First-principles data

* low-cristobalite SiO2(101) with 4.9 single silanol groups per square nanometre, reaction O-Ru(C5H5)* + O3 → O-Ru(C5H5O3)* (oxidant's insertion; following O-H* + RuCp2 → O-Ru(C5H5)* + CpH; the grafted Ru is bonded to one O and one OH of the surface), 1.63 nm² cell: r²SCAN+rVV10 (remark: its electronic state is in doubt) zero-point correction to the transition-state energy (relative to the separated reactants) 0.04 eV
* amorphous GeSe network, reaction Ge-Se + H2 → Ge-H + H-Se of one molecule with one Ge-Se bond, at one 2.53 Å bond picked for a low transition state, with the attacked Ge bonded to 2 Se and 1 Ge, and the leaving Se to 2 Ge at an angle of 99° to the bond: r²SCAN+rVV10 (remark: a learned potential made the glass; the highest of 2 saddles; a higher saddle may lie on the way) zero-point correction to the transition-state energy (relative to the free gas and the empty glass) 0.06 eV
* amorphous Si3N4 with 4.3 F and 4.3 NH per nm², etch step (*N)SiF3 + Cl(g) → *N• + SiClF3(g) (Cl• breaking the last Si-N back bond, from the Si side; once the site has reacted with 2 HF), at a site where one Si atom starts bonded to F at 1.57, F at 1.58, F at 1.58, N at 1.67 Å, 1.16 nm² cell: r²SCAN+rVV10 (remark: one patch of a glass that a learned potential made; one site of one small amorphous model; the surface is metastable, as it has a lower form; without the halogen atom's spin-orbit coupling) zero-point correction to the transition-state energy (relative to the separated reactants) -0.02 eV, zero-point correction to the adsorption energy before reaction 0.02 eV
* B- and P-doped silica glass with B:P:Si = 3:2:14 (simulated as Si28B6P4O75), reaction Si-O + HCl → Si-Cl + H-O of one molecule with one Si-O bond, at one 1.62 Å bond picked for a low transition state, with the attacked Si bonded to 4 O, and the leaving O to 2 Si at an angle of 137° to the bond: r²SCAN+rVV10 (remark: the glass is a bond-switching model; rough, as the saddle's unstable mode wasn't resolved; a higher saddle may lie on the way) zero-point correction to the transition-state energy (relative to the free gas and the empty glass) 0.10 eV
* amorphous SiOCN with 11% H (modelled as Si40O40N18C10H14), reaction Si-C + HCl → Si-Cl + H-C of one molecule with one Si-C bond, at one 1.88 Å bond picked as typical, with the attacked Si bonded to 2 O, 1 N and 1 C, and the leaving C to 4 Si at angles of 105°, 111° and 122° to the bond: r²SCAN+rVV10 (remark: the glass is a bond-switching model; the highest of 2 saddles; rough, as the saddle's unstable mode wasn't resolved; a higher saddle may lie on the way) zero-point correction to the transition-state energy (relative to the free gas and the empty glass) 0.10 eV
* hydroxylated rutile SnO2(110) with 4.7 on-top OH and 4.7 bridging OH per square nanometre, reaction O-H* + SnMe(NMe2)3 → O-Sn(NMe2)3* + CH4 (first ligand exchange), 1.29 nm² cell: r²SCAN+rVV10 (remark: sensitive to the slab's thickness) zero-point correction to the transition-state energy (relative to the separated reactants) -0.12 eV
* (2×1)-reconstructed Si(100) carrying one Cl on every dimer atom, etch step Cl(g) → Cl (on its neighbour Si), with none of the surface's bonds parted (the first reaction of Cl• near the Si-Si back bond of (*O)(*Si)(*SiCl)SiCl; O inserted in one of its back bonds), 1.18 nm² cell: r²SCAN+rVV10 (remark: its electronic state is in doubt; the etchant has already bound at the start; the saddle may be that of another motion; without the halogen atom's spin-orbit coupling) zero-point correction to the transition-state energy (relative to the separated reactants) 0.00 eV